cubic V (Im3̄m), migration of the carbon interstitial by RPBE on rescaled r²SCAN geometries (remark: the same calculation in r2SCAN missed its lab check on diffusivities; run without spin, though r2SCAN would give the crystal moments) => classical energy barrier to three-dimensional migration (no ZPE) 1.14 eV, migration energy Em for three-dimensional diffusion including r2SCAN ZPE 1.10 eV